| formula | symmetry | functional | HSE06-BTE average κ_lat at 300 K with no isotope scattering [W m⁻¹ K⁻¹] |
|---|---|---|---|
| Mg₂In₂S₅ | P3̄m1, #164 | HSE06+D3 | 6.84 |
| AsSe₂ | C2, #5 | HSE06+D3 | 1.67 |